DFT results

r2SCAN+rVV10 predicts that tetragonal (P42/nmc) HfO2 with Lu on 6.25% of the cation sites and compensating vacancies on 1.56% of the O sites (clamped to the polar phase's (001) plane at -2% biaxial strain, in its own lowest orientation, one quasi-random Hf30Lu2O63 cell) has a mean Bader net atomic charge on lutetium of 2.23 e, a mean Bader net atomic charge on hafnium of 2.73 e and a mean Bader net atomic charge on oxygen of -1.37 e.